DFT results

| formula | symmetry | functional | result |
|---|---|---|---|
| RbK2AlP2 | Ibam | HSEsol | calculated E_gap 1.34 eV |
| ScTaB4 | Pmmm | PBE | crystallographic density D_x 7.90 g cm⁻³; cohesive energy (E_coh) 7.10 eV per atom; Fermi-level density of states 0.11 per eV per atom |
| NaYPt | F-43m | PBE | V/N 25.5 Å^3/atom |
| double perovskite barium indium niobate | - | r2SCAN | crystallographic density D_x 6.70 g cm⁻³; decomposition energy (negative if stable) -75 meV per atom; cohesive energy (E_coh) 5.90 eV per atom |
| Ti4H3 | P-43m | r2SCAN | crystallographic density D_x 4.13 g cm⁻³; decomposition energy (negative if stable) 79 meV per atom; cohesive energy (E_coh) 3.96 eV per atom; Fermi-level density of states 0.68 per eV per atom |
| LaHfCo6B4 | Pmmm | r2SCAN | V/N 10.8 Å^3/atom |
| CsRbZrI6 | P-4n2 | r²SCAN+rVV10 | V/N 42.8 Å^3/atom |
| ThHf2Te6 | R-3 | r²SCAN+rVV10 | crystallographic density D_x 7.37 g cm⁻³; cohesive energy (E_coh) 4.94 eV per atom |